Simulation summary

## Nb2Pd9Zn in P4/mmm
PBEsol results
remark: doubtful: the average over energy may be far from the value at the Fermi level itself, and can even change the other way
near-Fermi-level density of states (DOS, window half-width ≈ 0.4 eV): 0.566 states/eV per atom